According to r2SCAN, a Fe10Co3Si11(11-20) slab (P3, trigonal) has a surface energy of 2.18 J/m^2.
Measurements on HfTiO4 (Pbcn) find a density of 7.21 g/cm³. At the r2SCAN level, HfTiO4 (Pca2_1, orthorhombic) shows a ρ of 7.45 g/cc, an energy relative to competing phases of 20 meV/atom and an E_coh per atom of 7.28 eV atom⁻¹.